Crystal & Symmetry & Case & Theory & Calculated band gap in LDA [eV] & measured \\
\hline
NiAs-type SnPt & P6$_{3}$/mmc, hexagonal & compare: elements & DFT (LDA) & 0.00 & band gap 0 eV (B8_1, a metal, no gap) \\
rhombohedral InSb$_{2}$Te$_{4}$ & R$\bar{3}$m, rhombohedral & compare: mixture & DFT (LDA) & 0.00 & - \\
monoclinic In$_{2}$Co$_{3}$O$_{8}$ & C2/m, monoclinic & compare: mixture & DFT (LDA) & 0.00 & - \\
Hf4NiRh & F-43m & compare: elements & DFT (LDA) & 0.00 & - \\
rhombohedral Ni$_{3}$Si$_{4}$ & R$\bar{3}$m, rhombohedral & compare: mixture & DFT (LDA) & 0.00 & - \\